crystal; symmetry; method; remark; result
Fe4Ba5S11; Pmn2_1, #31; r²SCAN+rVV10 and HSE06; signs depend on the cell's orientation; "d15 7.3 pC/N; d24 3.0 pC/N; d31 2.5 pC/N; d32 -3.0 pC/N; d33 0.7 pC/N"
SnMnLaCaO6; P1, #1; r²SCAN+U and HSE06; signs depend on the cell's orientation; "d11 -1.1 pC/N; d12 1.5 pC/N; d13 0.5 pC/N; d14 -0.2 pC/N; d15 -1.4 pC/N; d16 0.1 pC/N"
AlGaCu2Se4; I-4, #82; r²SCAN; signs depend on the cell's orientation; "d14 -0.5 pC/N; d15 0.8 pC/N; d31 0.4 pC/N; d36 -0.2 pC/N"
CaO3; Aea2, #41; r²SCAN; signs depend on the cell's orientation; "d15 6.9 pC/N; d24 11.9 pC/N; d31 4.1 pC/N; d32 8.3 pC/N; d33 -13.0 pC/N"
Cs3TaO8; I-42m, #121; r²SCAN; signs depend on the cell's orientation; "d14 -6.5 pC/N; d36 -23.5 pC/N"
Be2MgS3; Cc, #9; r²SCAN; signs depend on the cell's orientation; "d11 0.6 pC/N; d12 -1.3 pC/N; d13 0.6 pC/N; d15 -0.6 pC/N; d24 -1.2 pC/N; d26 -1.8 pC/N"
La3Au3Sb4; I-43d; r²SCAN+rVV10 and r²SCAN; signs depend on the cell's orientation; d14 -10.1 pC/N
Y15LaO24; C2, #5; r²SCAN; signs depend on the cell's orientation; "d14 0.0 pC/N; d16 0.9 pC/N; d21 0.3 pC/N; d22 0.2 pC/N; d23 0.0 pC/N; d25 0.0 pC/N"
gamma-eucryptite (AlLiSiO4); -; r²SCAN; signs depend on the cell's orientation; "d31 -1.5 pC/N; d32 -0.6 pC/N; d33 1.3 pC/N; d35 -0.3 pC/N"
BiAlPd2Zr2; I-42d, #122; r²SCAN; signs depend on the cell's orientation; "d14 -2.7 pC/N; d36 -1.5 pC/N"
AlInCu2S4; I-4, #82; r²SCAN; signs depend on the cell's orientation; "d14 -4.9 pC/N; d15 0.3 pC/N; d31 -0.3 pC/N; d36 -6.0 pC/N"
Ge3As4; P-43m, #215; r²SCAN; signs depend on the cell's orientation; d14 8.5 pC/N
Ba4OI6; P6_3mc, #186; r²SCAN+rVV10 and r²SCAN; signs depend on the cell's orientation; "d15 -1.7 pC/N; d31 2.7 pC/N; d33 -7.0 pC/N"
HfCu4Se4; I-42m, #121; r²SCAN; signs depend on the cell's orientation; "d14 0.0 pC/N; d36 -2.4 pC/N"
Zn2Sn2Sb3P; C2; r²SCAN+rVV10 and r²SCAN; signs depend on the cell's orientation; "d14 -1.2 pC/N; d16 2.4 pC/N; d21 1.1 pC/N; d22 0.1 pC/N; d23 -0.1 pC/N; d25 -2.4 pC/N"
Al2Cu2Te3Se; C2, #5; r²SCAN+rVV10 and r²SCAN; signs depend on the cell's orientation; "d14 -0.5 pC/N; d16 0.4 pC/N; d21 -0.1 pC/N; d22 0.2 pC/N; d23 0.0 pC/N; d25 -0.7 pC/N"